First-principles data

Crystal  Case  Theory  Remark  Result
Si–O bond-breaking reaction in the etching of SiO2 by aqueous OH⁻ with N(CH3)4⁺, modeled by the SiF3-OSiH3 cluster  with 3 extra water molecules treated explicitly, 1 mol L⁻¹ preassembled etchant, via an associative pathway  PBE0-D3(BJ)/SMD//B3LYP-D4  this method missed its lab check  free energy of activation ΔG_act (25 °C, max. rise from reactants or any prior minimum) 68.9 kJ mol⁻¹; common logarithm of the transition-state theory (TST) rate per bond per second with 1 molar pre-associated etchant at 25 °C 0.7
H3PO4-mediated Ga–N bond scission in the GaN model cluster Ga(OH)2(H2O)-NHGa(OH)2(H2O) in water  microsolvated by 3 extra waters, 1 mol/L etchant, metal binds the entering ligand first  PBE0-D3(BJ)/SMD//B3LYP-D4  this method missed its lab check; the metal has fewer neighbors than in many solids, so may react far more easily than its film; the metal may hold too few waters; ωB97M-V's barriers on metals are below measured ones; forms with a further bridge, which can be much lower, were left out  free energy of activation ΔG_act (25 °C, max. rise from reactants or any prior minimum) 65.9 kJ mol⁻¹; decadic logarithm of the Eyring–Polanyi rate per bond in s⁻¹ at 25 °C with etchant at 1 mol dm⁻³ 1.3
Y–O bond cleavage in the yttrium silicate cluster model Y(OH)2(H2O)–OSi(OH)3 by HF with H3O⁺ in aqueous solution  +3 explicit H2O, 1 M etchant in already associated form, alternative to the lowest route found, entering ligand binds the metal first  ωB97M-V/C-PCM//B3LYP-D4  this method missed its lab check; the metal has fewer neighbors than in many solids, so may react far more easily than its film; the metal may hold too few waters; ωB97M-V's barriers on metals are below measured ones; forms with a further bridge, which can be much lower, were left out  free energy of activation ΔG_act (25 °C, max. rise from reactants or any prior minimum) 71.4 kJ mol⁻¹
Ge–Ge bond rupture on H₂O attack in aqueous medium (germanium represented by the cluster GeH2(GeH3)–GeH3)  microsolvated by 3 additional waters, in pure water, direct adduct-free channel, not the lowest channel located  ωB97M-V/C-PCM//B3LYP-D4  this method missed its lab check; the vibrations don't confirm a saddle; ωB97M-V's barriers for Ge and SiGe are far above those from measured etch rates  free energy of activation ΔG_act (25 °C, max. rise from reactants or any prior minimum) 193.3 kJ mol⁻¹
the aqueous oxidation of the Si-Si bond of SiH2(SiH3)-SiH3 (a cluster model of silicon) by H2O2  3 further explicit waters, etchant at 1 mol/L, an alternative to the lowest path found, multistep oxidation  ωB97M-V/C-PCM//B3LYP-D4  this method missed its lab check  free energy of activation ΔG_act (25 °C, max. rise from reactants or any prior minimum) 147.8 kJ mol⁻¹
the aqueous cleavage of the Si-Si bond of SiF-Si across the dimer of a nine-atom cage cut from Si(100) and capped with H (a cluster model of silicon) by water  3 further explicit waters, in pure water, direct path with no adduct  LC-ωPBE-D3(BJ)/SMD//B3LYP-D4  this method missed its lab check; a lower path may exist  free energy of activation ΔG_act (25 °C, max. rise from reactants or any prior minimum) 100.7 kJ mol⁻¹; log10 of the reaction rate per bond in 1/s from the Eyring equation for pure water at 25 °C -4.8
the aqueous oxidation of the Si-H bond of Si(OSiH3)3-H (a cluster model of silicon's native oxide) by peracetic acid with HF  3 further explicit waters, etchant at 1 mol/L, its parts already together, multistep oxidation  LC-ωPBE-D3(BJ)/SMD//B3LYP-D4  this method missed its lab check  free energy of activation ΔG_act (25 °C, max. rise from reactants or any prior minimum) 127.1 kJ mol⁻¹; common logarithm of the transition-state theory (TST) rate per bond per second with 1 molar pre-associated etchant at 25 °C -9.5
Si(OH)2F–OSiH3 + H3O⁺(aq) (Si–O acid hydrolysis, SiO2 cluster model)  6 additional explicit water molecules, 1 M etchant, associative mechanism  r²SCAN-D4/SMD//B3LYP-D4  this method missed its lab check; probably too high, as the hydronium must stay beside the bond  free energy of activation ΔG_act (25 °C, max. rise from reactants or any prior minimum) 59.1 kJ mol⁻¹; decadic logarithm of the Eyring–Polanyi rate per bond in s⁻¹ at 25 °C with etchant at 1 mol dm⁻³ 2.4
Si–N bond cleavage in Si(CH3)3-NHSiH3 (a cluster model of SiCN) by OH⁻ in aqueous solution  3 additional explicit water molecules, 1 M etchant, associative mechanism  PBE0-D3(BJ)/SMD//B3LYP-D4  this method missed its lab check; ωB97M-V's Si-N barriers are far below those from measured etch rates  free energy of activation ΔG_act (25 °C, max. rise from reactants or any prior minimum) 96.9 kJ mol⁻¹; decadic logarithm of the Eyring–Polanyi rate per bond in s⁻¹ at 25 °C with etchant at 1 mol dm⁻³ -4.2
Ge–H oxidation reaction of Ge(GeH3)F2-H (a model cluster for germanium) with the HO2⁻ ion in aqueous solution  1 M etchant, 3 extra explicit solvent waters, competing path to the lowest found, oxidation in multiple steps  LC-ωPBE-D3(BJ)/SMD//B3LYP-D4  this method missed its lab check; ωB97M-V's barriers for Ge and SiGe are far above those from measured etch rates  free energy of activation ΔG_act (25 °C, max. rise from reactants or any prior minimum) 166.2 kJ mol⁻¹
aqueous-phase Si–N bond cleavage by H2O, aided by H3PO4, in the SiO_xN_y model cluster Si(OSiH3)2(OH)-NHSiH3  3 additional explicit water molecules, 1 M etchant, associative mechanism  PBE0-D3(BJ)/SMD//B3LYP-D4  this method missed its lab check; ωB97M-V's Si-N barriers are far below those from measured etch rates  free energy of activation ΔG_act (25 °C, max. rise from reactants or any prior minimum) 60.9 kJ mol⁻¹; decadic logarithm of the Eyring–Polanyi rate per bond in s⁻¹ at 25 °C with etchant at 1 mol dm⁻³ 2.1
Si–O bond cleavage in Si(OSiH3)(OH)2-OH (a cluster model of SiO2) by HF together with H3O⁺ in aqueous solution  with 3 extra water molecules treated explicitly, 1 mol L⁻¹ preassembled etchant, via an associative pathway  r²SCAN-D4/SMD//B3LYP-D4  this method missed its lab check  free energy of activation ΔG_act (25 °C, max. rise from reactants or any prior minimum) 59.5 kJ mol⁻¹; common logarithm of the transition-state theory (TST) rate per bond per second with 1 molar pre-associated etchant at 25 °C 2.4
aqueous silicon–hydrogen bond oxidation in the SiH(SiH3)2–H cluster model of Si with ClO⁻ as the oxidant  3 additional explicit water molecules, 1 M etchant, stepwise oxidation  ωB97M-V/C-PCM//B3LYP-D4  this method missed its lab check  free energy of activation ΔG_act (25 °C, max. rise from reactants or any prior minimum) 93.4 kJ mol⁻¹; decadic logarithm of the Eyring–Polanyi rate per bond in s⁻¹ at 25 °C with etchant at 1 mol dm⁻³ -3.6
the aqueous cleavage of the Si-N bond of Si(NH2)3-NH2 (a cluster model of silicon nitride) by water (helped by H2PO4⁻)  3 further explicit waters, etchant at 1 mol/L, associative path  r²SCAN-D4/SMD//B3LYP-D4  this method missed its lab check; ωB97M-V's Si-N barriers are far below those from measured etch rates  effective activation Gibbs energy at 25 °C (maximum rise above the lowest preceding minimum, reactants and off-path minima included) 75.6 kJ mol⁻¹; decadic logarithm of the Eyring–Polanyi rate per bond in s⁻¹ at 25 °C with etchant at 1 mol dm⁻³ -0.5
cleavage by aqueous OH⁻ of the Si–N bond in the hydrogen-rich nitride or polysilazane cluster model SiH2(NH2)-NHSiH3  3 additional explicit water molecules, 1 M etchant, associative mechanism  DLPNO-CCSD(T)/CBS//B3LYP-D4 plus ωB97M-V/SMD solvation  this method missed its lab check; ωB97M-V's Si-N barriers are far below those from measured etch rates  free energy of activation ΔG_act (25 °C, max. rise from reactants or any prior minimum) 56.3 kJ mol⁻¹; decadic logarithm of the Eyring–Polanyi rate per bond in s⁻¹ at 25 °C with etchant at 1 mol dm⁻³ 2.9
aqueous oxidation of the Si-Si bond of SiH(OH)-SiH2 in the ring SiH(OH)(SiH2)4 (a cluster model of amorphous silicon) by H2O2  3 additional explicit water molecules, 1 M etchant, stepwise oxidation  ωB97M-V/SMD//B3LYP-D4  this method missed its lab check  free energy of activation ΔG_act (25 °C, max. rise from reactants or any prior minimum) 87.1 kJ mol⁻¹; decadic logarithm of the Eyring–Polanyi rate per bond in s⁻¹ at 25 °C with etchant at 1 mol dm⁻³ -2.5; log k2 (Eyring, per bond, k2 in M⁻¹ s⁻¹, 25 °C, infinite dilution) -2.5